Calculated properties

We ran transition-state theory on PBEsol with r²SCAN+rVV10's prefactor on a single Zr adatom at an A step (with a square microfacet) of Os(0001) (remark: the same calculation in r2SCAN+rVV10 missed its lab check on barriers) and found that its rate per path of descending the step by a hop (25 °C) is 0.82 s⁻¹, its rate per path of descending the step by a hop (100 °C) is 270 s⁻¹, its rate per path of descending the step by a hop (250 °C) is 200000 s⁻¹ and its rate per path of descending the step by a hop (400 °C) is 7.9e+06 s⁻¹.
When a single Ir adatom at a B step (with a triangular microfacet), with Sb in every second site of its edge, of Ir(111) is calculated with transition-state theory on r²SCAN+rVV10 (remark: this method missed its lab check on barriers; the search for paths was incomplete; the adatom is metastable, as it's lower once it enters or rearranges the surface; a saddle lies slightly off the traced path; the added element's arrangement is assumed), the rate per path of descending the step by a hop (25 °C) is 8.9e-07 s⁻¹.
We ran transition-state theory on PBEsol with r²SCAN+rVV10's prefactor on a single Cu adatom at an A step (with a square microfacet) of Zn(0001) (remark: the same calculation in r2SCAN+rVV10 missed its lab check on barriers; the adatom is metastable, as it's lower once it enters or rearranges the surface; only a scale, as the barrier is under 3 kT) and found that its rate per path of descending the step by a hop (25 °C) is 8.4e+11 s⁻¹, its rate per path of descending the step by a hop (100 °C) is 9.9e+11 s⁻¹, its rate per path of descending the step by a hop (250 °C) is 1.2e+12 s⁻¹ and its rate per path of descending the step by a hop (400 °C) is 1.3e+12 s⁻¹.
We ran transition-state theory on PBEsol with r²SCAN+rVV10's prefactor on a single Mo atom adsorbed at the B step edge (triangular microfacet) of Mg(0001) (remark: the same calculation in r2SCAN+rVV10 missed its lab check on barriers; the adatom is metastable, as it's lower once it enters or rearranges the surface; functionals disagree on its spin) and found that its rate per path of descending the step by a hop (25 °C) is 1900 s⁻¹, its rate per path of descending the step by a hop (100 °C) is 120000 s⁻¹, its rate per path of descending the step by a hop (250 °C) is 1.4e+07 s⁻¹ and its rate per path of descending the step by a hop (400 °C) is 1.9e+08 s⁻¹.